Calculated properties

[r2SCAN, Reuss's bound at 300 K] Hf3ZrNb2Al2 (Pm): r2SCAN Reuss-averaged bulk modulus at 300 K = 120.7 GPa
[HSE06 hybrid DFT] MgSc2O4 (Fd-3m), temperature: 300: κL along the highest-κL direction (BTE, HSE06, 300 K) = 23.15 W/(m·K), average lattice thermal conductivity without isotope scattering at 300 K from the Boltzmann transport equation using HSE06 = 23.38 W/(m·K), four-phonon scattering fraction for heat-carrying phonons at 300 K (BTE, HSE06) = 3.1 %, MFP below which phonons contribute 50% of κ_lat at 300 K (HSE06, BTE) = 113.2 nm, lattice thermal conductivity along the a axis at 300 K from the Boltzmann transport equation with HSE06 = 23.15 W/(m·K), κL along b at 300 K (BTE, HSE06) = 23.15 W/(m·K)
[r2SCAN+U] Sr2AgCu2V3O12 (C2/c): calculated Eg = 1.1 eV
[r2SCANh] Ca2CrVO6 (P21/c): maximum on-site magnetic moment = 2.30 Bohr magnetons, saturation magnetization = 0.00 T, FM stabilisation energy against the most favourable competing order = -33 meV per magnetic atom
[r2SCAN meta-GGA] MgSi10C10 (P3m1), (0001) surface: specific surface energy = 1.1 J/m2
[r2SCAN meta-GGA] Ti2H3Se (P-3m1) (remark: the magnetic order is undecided): maximum on-site magnetic moment = 0.10 Bohr magnetons, saturation magnetization = 0.02 T, abs(P(EF)) = 20 %, FM stabilisation energy against the most favourable competing order = 2 meV per magnetic atom
[r2SCAN meta-GGA] Cu3Ge (I4/mmm): mean atomic volume = 12 Å³/atom
[r2SCAN+U] BiFeWO6 (Pna21): mean atomic volume = 12 Å³/atom
[r2SCAN+rVV10] CsNaSn2Sb2 (P3m1), temperature: 300: c-axis phonon thermal conductivity κph at T = 300 K (Boltzmann transport equation, r²SCAN meta-GGA) = 0.66 W/(m·K)
[r2SCAN+U] LiNiCr(PO4)2 (Pmn21) (remark: without scattering by spins): κph,a (300 K, r2SCAN+U BTE) = 10.96 W/(m·K), lattice contribution to the thermal conductivity along b at 300 K (Peierls–Boltzmann equation, r2SCAN with a Hubbard U correction) = 7.49 W/(m·K), κL along c at 300 K (r2SCAN+U, phonon BTE) = 10.77 W/(m·K), lattice thermal conductivity along the most conductive direction at 300 K (BTE, r2SCAN+U) = 10.96 W/(m·K), orientation-averaged κph at 300 K with all elements monoisotopic (Boltzmann transport, r2SCAN with a Hubbard U correction) = 9.83 W/(m·K)
[r2SCAN meta-GGA] rhombohedral perovskite BiAlO3: largest squared coupling factor of the longitudinal thickness mode = 35.6 %, piezoelectric charge coefficient d33 along the direction of its maximum = 70.5 pC/N, piezoelectric coefficient e33 along the direction of its maximum = 5.97 C/m², maximum effective transverse piezoelectric coefficient e31,f = 6.44 C/m², maximum longitudinal piezoelectric voltage coefficient = 85.1 mV m/N, highest thin-film figure of merit for energy harvesting (e31,f²/ε) = 45.5 GPa
[r2SCAN meta-GGA] SrRhSi3 (I4mm), (100) slab: specific surface energy = 1.0 J/m2
[r2SCAN+rVV10] Tl4PbTeBr8 (I-4): mean atomic volume = 32 Å³/atom
[r2SCAN meta-GGA] ScAg3 (I4/mmm): incompressibility = 99 GPa
[r2SCAN meta-GGA] Al4BCP (Imma): mean atomic volume = 14 Å³/atom
[r2SCAN meta-GGA] Se8S (C2): density ρ = 4.22 g/cc, energy above the convex hull of competing phases = 9 meV/atom, cohesive energy (E_coh) = 2.57 eV/atom